With r2SCAN+rVV10, we obtain for boron-doped Al0.67Sc0.33N, hexagonal BN-like polymorph with planarity enforced, 16.7% cation-site doping (clamped to the wurtzite phase's (0001) plane at -2% biaxial strain, one quasi-random Al24Sc16B8N48 cell) a volume/cation of 21.04 Å3, an axial ratio c/a of 1.549 and a σ∥ (mean in-plane stress, tensile positive) of -14.2 GPa.
With scalar-relativistic MP2, we obtain for a free pair of neutral arsenic and lanthanum atoms (lowest electronic state found, relative to the separate atoms) (remark: not checked against measurements) an interaction energy at a separation of 0.4 Å of 5057.0 eV, an interaction energy at a separation of 0.45 Å of 3560.4 eV, an interaction energy at a separation of 0.5 Å of 2597.0 eV, an interaction energy at a separation of 0.6 Å of 1481.4 eV, an interaction energy at a separation of 0.7 Å of 888.3 eV and an interaction energy at a separation of 0.8 Å of 534.5 eV.
With ωB97M-V//PBE0-D3(BJ), we obtain for gaseous TaH3 (remark: spin-orbit coupling is treated only roughly) an E(BS singlet) − E(triplet) of 21.2 kJ/mol.
Calculations on an As atom occupying a Ba lattice site in tetragonal perovskite TiBaO3 with DFT-HSE06 (remark: the perfect host is probably unstable at 0 K) yield a ZPL (e⁻ capture at q = +2) of 2.68 eV, a reorganisation energy λ for electron capture by a centre of charge +2 of 1.62 eV, a ⟨ħω⟩ (e⁻ capture, initial q = +2) of 63 meV, a classical ΔEb for nonradiative electron capture at charge +2 of 0.17 eV, a peak emission energy Eem for electron capture at charge +2 (if radiative) of 1.06 eV and a luminescence band width at room temperature for capture of an electron by the defect with charge +2 of 0.82 eV.
With DFT-HSE06, we obtain for Si at an interstitial site in cubic AlP (charge +2) (remark: its small supercell probably lowers the symmetry; rough, as an atom is too loosely held to be harmonic) a radial force constant of the shortest Si–Al pair of 5.1 eV/Å², a radial force constant kr between Si and each of the 2nd to 4th closest neighbouring Al atoms of 4.8 eV/Å², a Si–P bond-stretching force constant (3 nearest P neighbours) of 0.3 eV/Å² and a Si–P stretching force constant for the 4th to 6th nearest P atoms of 0.1 eV/Å².
Calculations on splitting of CHNH* into CH* + NH* on the mixed aluminum/nickel-terminated NiAl(110) surface with optB88-vdW//rev-vdW-DF2 (remark: the same calculation in rev-vdW-DF2 missed its lab check) yield a transition-state energy relative to the adsorbed reactant of 0.86 eV.
With a mean-field microkinetic model on rev-vdW-DF2 (worse than guessing on published processes), we obtain for thermal ALD growth of Al3Sc on aluminum/scandium-terminated Al3Sc(111) by successive exposures to Sc(N,N'-dimethylacetamidinate)3, AlI3 and then H2 (doses: 10 Pa for 2 s then 100 Pa for 10 s then 100 Pa for 10 s, with 5 s purges, Me-amd: N,N'-dimethylacetamidinate) (remark: this model missed its lab check; the precursor already loosens a ligand as it lands; the model has no sink for the precursor's carbon, so any that stays limits growth; saturation is unsure, as dense layers rebuild the surface; no growth of Al3Sc, with solid ScN favoured; that may be false, as this functional puts deposition too far uphill; not yet steady) a net Al GPC at 100 °C of 0.0057 atoms/nm², a net Sc GPC at 100 °C of 0.00 atoms/nm², a net Al GPC at 200 °C of 0.00 atoms/nm² and a net Sc GPC at 200 °C of 0.00 atoms/nm².
With DFT-r2SCAN, we obtain for an O atom (bonded to 1 In, 1 Ga and 1 Zn; to 2 In, 1 Ga and 1 Zn without the defect; 1.81 Å from the defect) at interstitial H (charge -1; as a hydroxyl; nearest metals Ga at 2.4 Å, In at 2.5 Å, Zn at 2.5 Å, In at 2.8 Å and In at 2.8 Å) in amorphous InGaZnO4 cooled from the melt at 270 K/ps (remark: such values missed their lab check; a learned potential made the glass; metals trap two of the electrons, and in HSE06 such forms are almost never as stable as charge +1; includes a lasting rearrangement of the glass) an electric quadrupole coupling constant C_Q of the O-17 nucleus of 4.21 MHz and a η (EFG) of 0.74.
Calculations on the reaction Ti(NH)* → Ti* + NH* on N/Ti-terminated TiN(100) with RPBE//rev-vdW-DF2 (remark: this method puts whole depositions too far uphill) yield a ΔE of reaction with adsorbates at infinite separation of 1.93 eV.
With rev-vdW-DF2//r2SCAN+rVV10, we obtain for the reaction H2(g) + Cl* → H* + HCl(g) (exchange with a surface group; the two bonds swap partners) at a surface Si atom that is rebonded to a step on chlorine-passivated silicon (001) 2×1 surface having SB steps with rebonded edge atoms (4.73 nm² cell) (remark: not checked against measurements; includes a rearrangement after desorption) a desorption energy of the gas-phase product of -0.09 eV.
Calculations on an isolated slab with 8 metal-atom layers built from bulk ferroelectric Pca21 Hf0.5Zr0.5O2 in the (111) orientation (polar axis c, Hf and Zr in alternate planes, with 1 × (OH⁻ added on the positive face and H⁺ added on the negative face) per 45 Å² cell) with r2SCAN+rVV10 (remark: not checked against measurements) yield an effective coordination number in cation layer 1, counted from the positively polarized surface of 6.0, an effective coordination number in cation layer 2, counted from the positively polarized surface of 6.7, an effective coordination number in cation layer 3, counted from the positively polarized surface of 6.8, an effective coordination number in cation layer 4, counted from the positively polarized surface of 6.8, an effective coordination number in cation layer 5, counted from the positively polarized surface of 6.8 and an effective coordination number in cation layer 6, counted from the positively polarized surface of 6.8.
With RPBE, we obtain for the Zr self-interstitial in ZrAl3 (I4/mmm, #139) (D023 structure) (remark: the same calculation in r2SCAN missed its lab check on diffusion in compounds; its lowest form is Zr on Al's site plus Al interstitial) a migration barrier in the basal plane of 1.59 eV, an activation enthalpy of diffusion perpendicular to c, ΔHf + ΔHm, at stoichiometry and 300 °C of 5.04 eV and a transition-state energy for basal-plane migration, referenced to the unreconstructed defect of 1.46 eV.